Simulation summary

formula	space group	case	theory	remark	result
Sr2Bi2O2Te3(010)	C2/m	t_film = 6.4 Å	vdW-DF2	doubtful: it includes the strain energy of another functional's geometry	surface energy 0.66 J/m2
Hf6CuZn5	Immm	(001) surface, 20.7 Å film	mBEEF	-	N(E) within ~0.2 eV of E_F 0.712 states/eV per atom